Task: estimate the bond-order (force field) result for Cd2SeTe (P-4m2, No. 115) (-2.4% biaxial strain in (001), no Poisson relaxation) (remark: without LO-TO splitting).
Answer: highest zone-center phonon 234 cm-1

Q: What does MACE-MPA-0 (machine-learned potential) give for LaBiSc2O6 (P-3m1, No. 164) (remark: without LO-TO splitting)?
A: The highest zone-center phonon is 620 cm-1.

Q: What does PBEsol give for B2 YRh (remark: without LO-TO splitting)?
A: The highest zone-center phonon is 146 cm-1.

Q: What does PBEsol give for CsCdI2Br (Pmmm, No. 47) (uniaxially strained by -1.2% along [010]) (remark: without LO-TO splitting)?
A: The highest zone-center phonon is 176 cm-1.

Q: What does SevenNet-l3i5 (machine-learned potential) give for HfTiTaN3 (P3m1, No. 156) (remark: without LO-TO splitting)?
A: The highest zone-center phonon is 499 cm-1.

Q: What does PET-MAD-S 1.6 (machine-learned potential) give for YSc2InAs4 (I4/mmm, No. 139) (remark: without LO-TO splitting)?
A: The highest zone-center phonon is 232 cm-1.

Task: estimate the PBEsol result for a 2D slab of Sb2SeTe2 (+2.4% in-plane biaxial strain) (remark: without LO-TO splitting).
Answer: highest zone-center phonon 175 cm-1

Q: What does PET-OMAD-S (machine-learned potential) give for GeBiInSe4 (I-4m2, No. 119) (remark: without LO-TO splitting)?
A: The highest zone-center phonon is 152 cm-1.